First-principles data

With DFT-HSE06, we obtain for orthorhombic Ag(HF$_2$)F$_2$ (No. 63) a computed band gap of 3.0 eV.